Computed values

DFT-r2SCAN predicts that Hf on Si's site next to Mg on Si's site in beta-Si3N4 (P63/m) (charge -2, C1 but nearly Cs symmetry) has an interatomic distance d_Mg–N from the defect Mg, averaged over 4 adjacent N atoms of 1.932 Å and a net spin magnetic moment of 0 μ_B.